When SrC₂N₂S₂ (C2/c, monoclinic) is calculated with PBEsol+D3(BJ) (remark: doubtful: it includes the strain energy of another functional's geometry), the E_f is -0.5 eV per atom. When NiBiO₂F₂ (C2/c, monoclinic) is calculated with PBE+U, the E_f is -1.8 eV per atom. When Si₂SeCTe₅ (P3m1, trigonal) is calculated with optB88-vdW, the E_f is 0.5 eV per atom. We ran GGA-PBEsol on SrV₂O₆ (strontium metavanadate) (Fm3̄m, cubic) (remark: doubtful: it includes the strain energy of another functional's geometry) and found that its E_f is -2.5 eV per atom. We ran MACE-MPA-0 (machine-learned potential) on GaBeCo₂ (Fm3̄m, cubic) and found that its E_f is -0.3 eV per atom. When WC-type niobium nitride is calculated with r²SCAN, the E_f is -1.3 eV per atom. Experiment gives NbN (ε, hexagonal, P63/mmc) a formation enthalpy of -236.6 kJ/mol, or -1.226 eV/atom. When α-SnO (P4/nmm) is calculated with r²SCAN (remark: doubtful: it includes the strain energy of another functional's geometry), the E_f is -1.4 eV per atom. Experiment gives it a formation enthalpy of -285.8 kJ/mol (298 K). When NbZrSr₂O₆ (P4/mmm, tetragonal) (relaxed from P4mm) is calculated with GGA-PBE, the E_f is -3.0 eV per atom. We ran revTPSS on TeSe (P6₃mc, hexagonal) (remark: doubtful: it includes the strain energy of another functional's geometry) and found that its E_f is 0.3 eV per atom. We ran GGA-PBEsol on Pt₄RuMoSi₆ (Pm, monoclinic) and found that its E_f is -0.7 eV per atom. We ran GGA-PBEsol on AgAlPt3O8 (R3m) and found that its E_f is -0.8 eV per atom. We ran PET-MAD-S 1.6 (machine-learned potential) on W2HfSnSe8 (C2/m) and found that its E_f is -0.6 eV per atom.